Simulation summary

With DFT (r2SCAN), we obtain for Sb2S3 (#167) (pressure: 0.5 GPa) a CBM effective mass of 0.27 m₀.
Calculations on chalcopyrite MgSiAs2 ((100) in-plane biaxial strain of -1.5%) with hybrid DFT (HSE06) yield an optical absorption threshold at 10 per micron of 3.034 eV, a reflectance at 589 nm of 26.96 %, a n at 589 nm of 3.160, a k at 589 nm of 0.001, a n at 193 nm of 1.909 and a k at 193 nm of 2.582.